Simulation summary

| Compound | Symmetry | Case | Method | Calculated smallest direct gap [eV] |
|---|---|---|---|---|
| Cs2ThH2S4 | P-1, triclinic | (110)-oriented surface, 9.8 Å thick film | HSE06 | 3.607 |
| KAgF6 | R-3m, rhombohedral | - | GW (G0W0 from r2SCAN) | 5.350 |